With DFT-r2SCAN, we obtain for Hf3Nb3C4 in P3m1 (pressure: 5 GPa) a volumetric change of -2.659 %.
Calculations on a two-dimensional (2D) nanosheet of GaN with DFT-PBEsol yield a conduction-band effective mass of 0.23 m_e.
Calculations on VCrH in Cm (+1.5% (001) biaxial strain) with WC yield a N(E) within ~0.2 eV of E_F of 0.610 states/eV per atom and an average Fermi velocity of 2.907 10⁵ m/s.
With DFT-PBEsol, we obtain for MnNiSSe in Pmc21 a ΔE_f of -0.35 eV per atom.